At the HSEsol level, a neutral vacancy on the nitrogen sublattice (VN) (site 1 of 2) in β-trigermanium tetranitride (P6$_{3}$/m, #176) (28-site supercell) shows a calculated largest gap near E$_{F}$ of 2.406 eV and a calculated E$_{LUMO}$ − E$_{HOMO}$ of 0.000 eV.
At the GGA-PBEsol level, ordered Sn$_{0.375}$Si$_{0.625}$ (P$\bar{4}$3m, #215) shows a volume of 25.0 Å³/atom.
At the GGA-PBEsol level, SnPt3SSe7 (Pm) shows an average DOS within approximately ±0.4 eV of the Fermi level of 0.202 states/eV per atom.
At the GGA-PBEsol level, a neutral gallium interstitial (Ga$_\text{i}$) in Mo$_{4}$GaSe$_{4}$S$_{4}$ (Cm, #8) (pure-element reservoirs, 26-atom supercell) shows a ΔE$_{f}$ of 1.87 eV.
At the GGA-PBEsol level, a (110)-oriented rocksalt scandium monosulphide surface (film thickness 9.1 Å) shows an E$_{surf}$ of 1.17 J m⁻².
At the EAM (force field) level, the Pt-Pd compound Pt$_{2}$Pd$_{3}$ (C2/m, #12) shows a Debye temperature from elastic constants of 274.7 K.
At the GGA-PBEsol level, the (0001) surface of MoRu3 (P63/mmc) (6.5 Å film) shows an E$_{surf}$ of 2.85 J m⁻².
According to r²SCAN, ordered RbCl$_{0.5}$I$_{0.5}$ (P4/mmm, #123) has an electron band mass of 0.34 m₀.
At the r²SCAN level, titanium iridium silicide (Ti$_{3}$IrSi$_{4}$) (Pm, #6) shows a ΔH$_{f}$ of -0.66 eV atom⁻¹.
According to PET-OMat-S (machine-learned potential), a neutral vacancy on the aluminum sublattice (VAl) (site 3 of 3) in aluminum(III) oxide (R$\bar{3}$, #148) (supercell size: 40 atoms, chemical potential limit: Al-rich) has a ΔE$_{f}$ of 10.83 eV.
At the GGA-PBEsol level, a neutral vacancy on the aluminum sublattice (VAl) in ordered In$_{0.5}$Al$_{0.5}$O (P6$_{3}$/mmc, #194) (pure-element reservoirs, 32-atom supercell) shows a ΔE$_{f}$ of 10.75 eV.
At the r²SCAN level, the Ni-Ag-Sn compound Ni$_{3}$Ag$_{3}$Sn$_{2}$ (P$\bar{4}$m2, #115) (remark: doubtful: it includes the strain energy of another functional's geometry) shows a ΔH$_{f}$ of 0.05 eV atom⁻¹.
According to GGA-PBE, a (111)-oriented surface of Ru-Ag compound RuAg$_{2}$ (Fm$\bar{3}$m, #225) (film thickness 10.8 Å) has an E$_{surf}$ of 0.81 J m⁻².
At the GGA-PBE level, a slab model of the (111) surface of diiridium phosphide (approximately 10 Å thick) shows an a of 3.953 Å, a mean nearest-neighbor separation of 2.391 Å and a thickness between the outermost atoms of 7.839 Å.
At the PBE+D3(BJ) level, a neutral vacancy on the platinum sublattice (VPt) in titanium platinum selenide (TiPtSe$_{4}$) (P$\bar{3}$m1, #164) (24-site supercell) shows a mean outward relaxation of the nearest neighbours around the defect of -0.182 Å and a maximum host-atom displacement of 0.517 Å.
According to PET-MAD-S 1.6+D3(BJ) (machine-learned potential), Nb2Br3Cl5 (P1) has a K$_{0}$ of 17 GPa.
At the PBE+D3(BJ) level, a two-dimensional (2D) nanosheet of PtPBr (P3m1, #156) (3 monolayers) shows a cleavage energy E$_{cl}$ of 0.41 J m⁻².
At the vdW-DF-cx level, a two-dimensional (2D) nanosheet of CdI2-type cobalt(IV) oxide (2 monolayers) shows a cleavage energy E$_{cl}$ of 0.53 J m⁻².
According to GGA-PBE, a (10$\bar{1}$1)-oriented rhombohedral elemental bismuth surface (film thickness 7.6 Å) has an E$_{surf}$ of 0.24 J m⁻². As measured, Bi (phase not stated) has a mean surface energy of 0.5 J/m² (513 K).
At the PBE+D3(BJ) level, a (100)-oriented ordered Ga$_{0.4}$Al$_{0.6}$As surface (I$\bar{4}$m2, #119) (film thickness 4.1 Å) shows an ionization potential (IP) of 5.40 eV.
At the SevenNet-l3i5+D3(BJ) (machine-learned potential) level, an antimony substitutional on selenium (SbSe) (site 1 of 6) in hafnium zirconium tin selenide (HfZrSnSe$_{6}$) (P3m1, #156) (1 of 24 replaced) shows a ΔE$_{sub}$ of 1.08 eV.
According to PW91, the (11-20) surface of RuRh (R-3m) (6.7 Å film) has a vacuum work function of 4.42 eV.
According to rev-vdW-DF2, a (11$\bar{2}$0)-oriented TaSiC$_{2}$ surface (R3m, #160) (film thickness 6.4 Å) has an ionization potential (IP) of 4.51 eV.
At the SevenNet-l3i5 (machine-learned potential) level, a boron substitutional on carbon (BC) in Zr$_{2}$InC MAX phase (P6$_{3}$/mmc, #194) (1 of 8 replaced) shows a ΔE$_{sub}$ of 0.91 eV.
According to SevenNet-0 (machine-learned potential), the (010) surface of ZrTiNbN3 (Imm2) (8.8 Å film) has an E$_{surf}$ of 0.99 J m⁻².
According to GGA-PBEsol, PtPdSi2 (Pmn21) has an a of 3.533 Å, a b of 5.573 Å, a c-axis lattice parameter of 6.003 Å, a density of 10.05 g/cc, a mean nearest-neighbor separation of 2.429 Å and a smallest interatomic separation of 2.422 Å.
At the r²SCAN level, a (110)-oriented palladium surface (film thickness 16.4 Å) shows a vacuum work function of 4.83 eV. Experimentally, it has a work function of 5.2 eV (single crystal, (110) face, photoemission).
At the GGA-PBE level, a (11$\bar{2}$0)-oriented ordered Ga$_{0.5}$Al$_{0.5}$Sb surface (R3m, #160) (film thickness 6.6 Å) shows an E$_{surf}$ of 0.52 J m⁻².
According to GGA-PBE, K2TaCl6 (I4/mmm) (remark: doubtful: the average over energy may be far from the value at the Fermi level itself, and can even change the other way) has an average DOS within approximately ±0.4 eV of the Fermi level of 0.539 states/eV per atom.
According to GGA-PBEsol, a slab model of the (010) surface of ordered In$_{0.5}$Al$_{0.5}$N (roughly 12 angstroms thick, using the ordered phase's crystallographic axes, outermost indium atoms replaced by yttrium) has an ionization potential (IP) of 3.07 eV.
According to GGA-PBE, a (001)-oriented TaNb$_{2}$CN$_{2}$ surface (Immm, #71) (film thickness 14.0 Å) has a vacuum work function of 3.30 eV.
According to PET-MAD-S 1.6 (machine-learned potential), GeBiTe$_{2}$ (P2/m, #10) (remark: without LO-TO splitting) has an ω$_{max}$(Γ) of 112 cm-1.